DFT results

CsPuSnCl6 (P312)
functional: r2SCAN+U
Cs 5p orbital occupancy per atom: 6.0
occupied Cs 5p band center relative to the valence band maximum: -7.47 eV
Pu 6d orbital occupancy per atom: 1.7
Pu 5f orbital occupancy per atom: 5.2
occupied Pu 5f band center relative to the valence band maximum: -0.54 eV
Sn 5s orbital occupancy per atom: 2.0